DFT results

[r²SCAN] BaMg3Cd2 [P6/mmm, #191]: magnetic moment = 0.00 μB per atom